Computed values

crystal; space group; system; theory; remark; result
BeZnMg2Te4; Pmn2_1; carriers: holes; HSE06 with spin-orbit coupling where it matters, averaged at 300 K, over all directions; -; mean hole mass in HSE06 0.63 mₑ
Ti5MoSb3; P63/mcm; -; DFT-r2SCAN; the magnetic order is undecided; "largest atomic moment 0.10 μB; magnetisation 0.02 T; size of the spin polarisation at Fermi level 25 %; lead of parallel spins over the best other order 0.0 meV per magnetic atom"
SmRbS2; R-3m; -; DFT-r2SCAN; -; "density 4.34 g/cm³; energy above competing phases -183 meV/atom"
ordered InAs0.8P0.2; Cm; -; DFT-HSE06; -; "calculated least direct gap 0.53 eV; calculated band gap with spin-orbit coupling 0.43 eV"